* orthorhombic CrPdO4 (Cmcm, orthorhombic): HSE calculated band gap 1.9 eV
* monoclinic MnCuAg2F8 (C2, monoclinic): r2SCAN+U calculated band gap 0.0 eV
* Cs3SnCl6 (P21/c): r2SCAN+rVV10 calculated band gap 0.5 eV
* tetragonal CuRb5O2Te (P4/mmm, tetragonal): r2SCAN+rVV10 calculated band gap 1.0 eV
* monoclinic C10H9BrO3 (P2_1, monoclinic): HSE calculated band gap 4.4 eV
* Pb3Bi2Se6 (R-3m): HSE calculated band gap 0.9 eV
* monoclinic LaO2H2I (P2_1/m, monoclinic): HSE calculated band gap 4.2 eV
* Na3Ba3BiAs2 (P-62m): r2SCAN+rVV10 calculated band gap 1.2 eV
* monoclinic K5H3F2 (C2/m, monoclinic): HSE calculated band gap 5.0 eV
* trigonal Mo2NbTe2Se4 (P3m1, trigonal): r2SCAN+rVV10 calculated band gap 0.0 eV
* monoclinic IrLa3NSe (P2_1/m, monoclinic): HSE calculated band gap 0.0 eV
* monoclinic InYCl4 (C2/c, monoclinic): HSE calculated band gap 4.1 eV
* monoclinic TlFrO (C2/m, monoclinic): r2SCAN+rVV10 calculated band gap 1.5 eV
* tetragonal AuPt4Sc5 (P4/mmm, tetragonal): r²SCAN calculated band gap 0.0 eV
* Rb2KCo2F7 (Imm2): r2SCAN+U calculated band gap 3.9 eV
* monoclinic C7H15N3O5 (P2_1, monoclinic): r2SCAN+rVV10 calculated band gap 5.4 eV
* monoclinic C7H6HgI2N2 (P2_1/c, monoclinic): HSE calculated band gap 3.2 eV
* monoclinic CdRuLi2H6 (Cm, monoclinic): r²SCAN calculated band gap 2.8 eV
* triclinic VOF2 (P1, triclinic): HSE calculated band gap 3.0 eV
* monoclinic Os2Lu5O12 (C2/m, monoclinic): r²SCAN calculated band gap 0.5 eV
* monoclinic PdLa6Cl11 (C2/m, monoclinic): HSE calculated band gap 0.4 eV
* HgRhTeO6 (C2/c): HSE calculated band gap 1.5 eV
* LiTlZrBr6 (P-31c): HSE calculated band gap 3.0 eV
* Sr3La2PuTe6 (C2/m): r2SCAN+rVV10 calculated band gap 0.0 eV